compound  case  theory  remark  result
ordered In0.5Ga0.5As  struck Ga lattice atom, CuAu-type ordered zincblende, As_4 first-neighbour shell, 144 atoms, T = 0 K, direction [0.33 -1 -0.5] at 25° to the closest bond, passing 1.0 Å from the As atom 2.3 Å ahead, one MD run with a 11.9 eV recoil  PBEsol on r2SCAN geometries  not checked against measurements  maximum potential energy along the trajectory relative to the perfect crystal 8.48 eV
Si2N2O (disilicon dinitride oxide)  struck Si lattice atom, in sinoite (c < b < a), an atom bonded to 3 N and 1 O in a 200-atom cell at 0 K, recoiling along [0.4 -1 0.14], 32° off-bond, 0.5 Å from the Si atom 3.0 Å ahead, one 56.3 eV recoil event  HSE06 on r2SCAN geometries  not checked against measurements  maximum potential energy along the trajectory relative to the perfect crystal 44.85 eV
InGaZnO4 (indium gallium zinc oxide)  struck O lattice atom, layered Ga/Zn-ordered structure (b < a < c), PKA bonded to 1 Ga and 3 In, 182-atom supercell at 0 K, recoil along [-0.05 1 0.05], 39° from aiming at a bonded neighbour, passing 0.5 Å from the O atom 3.3 Å ahead, one trajectory after a 15.7 eV recoil  r2SCAN molecular dynamics  may be off, as a trajectory didn't conserve energy well; may depend on the k-points and the cell's size  ΔE_pot at 314.46 fs (relative to the pristine crystal) 9.37 eV
AlF3 (aluminium trifluoride)  struck F lattice atom, α-AlF3, CN 2 (Al), 176-atom box at 0 K, [-0.74 -0.26 1 0.58] recoil 97° from the nearest neighbour bond, impact parameter 0.1 Å on the F atom 2.9 Å away along the path, one trajectory, PKA energy 24.8 eV  r2SCAN molecular dynamics  -  ΔE_pot at 339.97 fs (relative to the pristine crystal) 9.74 eV